Computed values

With r²SCAN, we obtain for chlorine interstitial (Cl_i) in a-In-Ga-Zn-O with In:Ga:Zn = 2:3:1 (charge -1, as a chloride ion, with Cl bonded to In at 2.55 Å, In at 2.76 Å) (remark: a learned potential made the glass) a harmonic wavenumber of the highest localised defect vibration (host immobilised) of 243 cm⁻¹ and an AIM charge q(Cl) of that atom of -0.69 e.
With optB88-vdW//rev-vdW-DF2, we obtain for AlH(CH<sub>3</sub>)<sub>2</sub>Cl* + Cu* ⟶ AlH(CH<sub>3</sub>)Cl* + Cu(CH<sub>3</sub>)* on the mixed Al-Cu termination of the η2 phase of CuAl, (001) with axes b < c < a (remark: the same calculation in rev-vdW-DF2 missed its lab check; the saddle is only one stage's, and another may be higher; DFT didn't follow the whole path) a ΔE‡ from the separately adsorbed reactants of 0.89 eV.
Calculations on a substitutional N impurity at the O site paired with a Li interstitial defect (N<sub>O</sub>–Li<sub>i</sub>) in quartz (silica) (No. 154) (in its lowest form at each charge) with DD-r2SCAN (remark: not checked against measurements) yield a relaxation volume at charge +1, Fermi level at the top of the valence band of 7.8 Å^3 and a ΔV<sub>rel</sub> (q = +1, E<sub>F</sub> = E<sub>C</sub>) of 28.4 Å^3.
Calculations on Ni on Ti's site in rutile TiO2 (P42/mnm) (charge -2, spin 1, about D2h symmetry, nucleus: Ni with 6 O at 2.04 to 2.05 Å, part of the defect and with the most spin) with r2SCAN on HSE06 geometries (remark: transition-metal guests' couplings missed their lab check; much of the isotropic part may be the PAW potential's error; the orbital term is left out, and may be large) yield an isotropic ⁶¹Ni hyperfine interaction of 61.6 MHz.
With PBE0-D3(BJ)//ωB97X-D3(BJ), we obtain for gaseous VPhCl3 (name: trichloro(phenyl)vanadium) (remark: not checked against measurements) a vertical IP of 8.51 eV, an adiabatic IE of 8.30 eV, an EA_v of 3.00 eV, an adiabatic EA of 3.43 eV and an E(neutral) − E(anion) at the anion's equilibrium geometry of 3.80 eV.
Calculations on the Y_Hf substitution in amorphous HfO<sub>2</sub> and amorphous SiO<sub>2</sub> stacked between TiN(001) electrodes with 1.7 more O atoms per nm² (2.6 Å from the electrode's outer plane at interface 1 (with the amorphous HfO2), at a site bonded to 1 N + 6 O, 8.6×10¹³ per cm²) with GGA-PBEsol (remark: one site in one model; includes a wider rearrangement of the stack; only its sign was checked against measurements) yield a ΔSBH for electrons (positive = increase in effective work function) of -0.07 eV.
Calculations on thermal ALD of Ni on Ni(111) from Ni(tmeda)Cl2, then B2H6 (doses: 10 Pa for 2 s then 100 Pa for 10 s, with 5 s purges, tmeda: tetramethylethylenediamine) with a mean-field microkinetic model on RPBE//rev-vdW-DF2 (worse than guessing on published processes) (remark: this model missed its lab check; the model has no sink for the precursor's carbon, so any that stays limits growth; the precursor may be bound too weakly, as this method favours another spin; saturation is unsure, as dense layers rebuild the surface; self-limited growth, with solid B13C2 favoured) yield a net growth per cycle of nickel at a deposition temperature of 400 °C of 7.6 atoms/nm².
Calculations on the product complex of the gas-phase silylation NbH3Cp2 + SiH4 → NbH3(SiH3)Cp + CpH (singlet) with ωB97M-V//ωB97X-D3(BJ) (remark: not checked against measurements) yield a ΔH(298 K) relative to separated reactants of 66.8 kJ/mol.
With r2SCAN molecular dynamics, we obtain for the recoil ejection of ZnBr from the surface of rearranged form of amorphous InGaZnO4 with OH, then modified (OH replaced by Br: 6.9 per nm²) (kick along the outward normal to the group ZnBr as a whole with ligands that it shared with its neighbours, which has 2 Zn-O, 1 Zn-Br, 1 Br-In and 1 Br-Zn bonds to the surface and whose Zn lies 1.66 Å below the highest atom, 1.16 nm² cell at 0 K) (remark: not checked against measurements; may be off, as the trajectory didn't conserve energy well; a learned potential made the glass) an estimated outward kinetic energy of the ejected ZnBr<sub>2</sub> after a recoil of 4.775 eV of 0.39 eV.
With binary-encounter-Bethe (BEB) theory on Hartree-Fock orbitals with an ωB97M-V threshold, we obtain for gaseous SiH2Et2 (name: diethylsilane) (remark: this method missed its lab check) a maximum total electron ionization cross section σ<sub>max</sub> of 14.9 Å².
With DD-r2SCAN, we obtain for Bi on Si's site next to interstitial Si in diamond cubic Si (Fd-3m) (net spin 0 μB at charge +1 and 1 μB at charge 0, in a metastable form at charge +1) (remark: it has rearranged away from the named sites; such values missed their lab check) a vertical optical emission energy, conduction band to defect, charge +1 before capture of 0.85 eV, an E<sub>abs</sub> for electron photoemission to the conduction band from q = 0 (vertical) of 0.92 eV, a vertical transition energy for radiative hole capture, initial charge state 0 of 0.23 eV and a vertical valence-band-to-defect transition energy, initial charge +1 of 0.30 eV.
Calculations on a substitutional Zn impurity at the N site (ZnN) in tetragonal Ti<sub>2</sub>N (dititanium nitride) (No. 136) with optB86b-vdW on r2SCAN geometries (remark: not checked against measurements) yield a solution energy of Zn relative to bulk Zn and N<sub>2</sub> of 7.49 eV.
With r²SCAN, we obtain for an O atom (bonded to 3 In and 1 Zn; 2.50 Å from the defect) at interstitial H (charge +1; as a hydroxyl; nearest metals In at 2.6 Å, In at 2.6 Å, In at 2.7 Å, In at 2.7 Å and In at 2.8 Å) in non-crystalline In–Ga–Zn oxide with [In]:[Ga]:[Zn] = 5:1:3 (remark: not checked against measurements; a learned potential made the glass; without the cell's charged background, about 0.2 eV higher per unit of positive charge; with the core hole its sign may differ) an O 1s BE shift (initial state only) vs. mean O BE of the defect-free film of 0.31 eV and an O 1s binding energy shift in the initial-state approximation, relative to the same atom without the defect of 0.02 eV.
With r2SCAN+rVV10, we obtain for the reaction O-Al(OMe)2* + H2O → O-Al(OH)(OMe)* + MeOH (co-reactant's ligand exchange; following O-H* + Al(OMe)3 → O-Al(OMe)2* + MeOH; the grafted Al is bonded to one O and two OH of the surface) on hydroxylated α-Al<sub>2</sub>O<sub>3</sub>(0001) (15.3 bridging OH nm⁻²) (1.37 nm² cell) a zero-point correction to the barrier height measured from the adsorbed reactants of -0.09 eV, a ZPE correction to the TS energy (relative to separated reactants) of 0.03 eV, a zero-point correction to the adsorption energy of the unreacted molecule of 0.12 eV and a vibrational zero-point energy of the separated products relative to the separated reactants of 0.06 eV.
With RPBE//r2SCAN+rVV10, we obtain for the reaction 1/2 O2(g) → O(surface) on H-terminated Ge(111) (one H per top Ge) with 7.2 O per nm² adsorbed (1.25 nm² cell) (remark: r2SCAN+rVV10 missed its lab check on metals) a mean ΔE<sub>rxn</sub> from zero up to this coverage of -2.30 eV and a coverage-averaged reaction energy, 2.4 nm⁻² → this coverage of -2.29 eV.
With PBEsol on HSE06 geometries, we obtain for a substitutional vanadium impurity at the Si site in 4H-silicon carbide (4H polytype, charge -1, spin 1, on the quasi-cubic site of Si, about C3v symmetry, nucleus: Si with 4 C at 1.88 to 1.90 Å, 4.39 Å from the atom with the most spin, mean of 3 alike) (remark: the isotropic part lacks core polarization) an isotropic ²⁹Si hyperfine parameter A<sub>iso</sub> of -1.43 MHz and a b(²⁹Si) (A∥ = a + 2b) of -0.17 MHz.
With r2SCAN on HSE06 geometries, we obtain for a substitutional C impurity at the O site paired with a substitutional Ga impurity at the Zr site (CO–GaZr) in baddeleyite (zirconia) (charge 0, spin 1/2, on the O site with 3 Zr at a mean 2.09 Å, about C1 symmetry) (remark: this charge is never the stable one) a total net spin on carbon atoms of 0.72 electrons, a total net spin on gallium atoms of 0.00 electrons, a total net spin on oxygen atoms of 0.22 electrons and a total net spin on zirconium atoms of 0.06 electrons.
With TASK, we obtain for interstitial H near the interface of SiO2 on 4H-SiC(1-100) (5.6 Å into the 4H-SiC from interface 2, bonded to 1 C at charge +1, bonded to 4 Si at charge -1) (remark: one site in one model; a metastable level in HSE06; the same calculation in HSE06 missed its lab check) a +1/0 trap level above the valence band edge of 4H-SiC of 2.20 eV and a 0/-1 trap level above the valence band edge of 4H-SiC of 0.68 eV.
With ωB97M-V//ωB97X-D3(BJ), we obtain for the gas-phase dissociative electron attachment e⁻ + AsMe2(SiMe3) → AsMe(SiMe3)⁻ + CH3 (remark: not checked against measurements) a reaction threshold energy from thermochemistry at 0 K of 1.40 eV.
With HSE, we obtain for O interstitial in an amorphous Ga-Zn mixed oxide (Ga:Zn = 2:1 by moles of metal) (at a site where it rests at charge 0 as a peroxide ion, with O bonded to Ga at 1.96 Å, Zn at 2.02 Å, and O bonded to Zn at 1.98 Å, Ga at 1.98 Å) (remark: a learned potential made the glass; not checked against measurements, and a related check on crystals missed; the RPA puts such levels lower in energy; one site in one model; includes a lasting rearrangement of the glass) a transition level (2-/0) below E<sub>c</sub> of 1.67 eV.
Calculations on a substitutional Au impurity at the Zn site (AuZn) in zinc-blende ZnS (net spin 2 μB at charge +1 and 1 μB at charge 0) with DD-r2SCAN yield a donor level (0/+) above E<sub>v</sub> of 0.45 eV and a donor ionization energy (0/+) of 3.49 eV.
Calculations on the reaction AlH3(N(CH3)3)* → AlH2(N(CH3)3)* + H* on Al-terminated θ-CuAl2(001) precovered with 6.2 I per nm² (1.46 nm² cell) with r2SCAN+rVV10//rev-vdW-DF2 (remark: the same calculation in rev-vdW-DF2 missed its lab check on clean surfaces' barriers; the layer rearranges into a higher form than its reference, and a lower one may exist) yield an activation energy (E<sub>a</sub>) relative to the adsorbed reactant state of 0.77 eV.
Calculations on a substitutional Be impurity at the Al site paired with a substitutional C impurity at the N site (BeAl–CN) in wurtzite aluminum nitride (charge -1, spin 1/2, about C3v symmetry, nucleus: Al with 3 N at 1.89 to 1.93 Å and 1 C at 1.90 Å, 1.9 Å from the atom with the most spin, mean of 3 alike) with HSE yield a ²⁷Al C<sub>Q</sub> of -8.86 MHz, an EFG asymmetry (V<sub>xx</sub> − V<sub>yy</sub>)/V<sub>zz</sub> of 0.60, a spin-up minus spin-down electron count in the atom's Voronoi cell of 0.012 electrons, a net s-electron spin within the atom's projector augmented-wave sphere of -0.003 electrons, an atomic p spin population ρ<sub>p</sub> (PAW sphere) of -0.001 electrons and a d-orbital spin population in the atom's PAW sphere of 0.006 electrons.
Calculations on a Ga atom (bonded to 4 O; 3.83 Å from the defect) at an O vacancy (charge 0; the missing O was bonded to 1 In and 2 Ga; nearest metals Ga at 1.7 Å, In at 1.8 Å, Ga at 2.4 Å, Ga at 3.4 Å and Ga at 3.4 Å) in amorphous indium gallium oxide with an atomic In:Ga ratio of 1:2 with LAK on r2SCAN geometries (remark: such values missed their lab check; a learned potential made the glass; it may ionize in a larger cell) yield a ⁷¹Ga quadrupolar coupling constant C_Q of 15.9 MHz.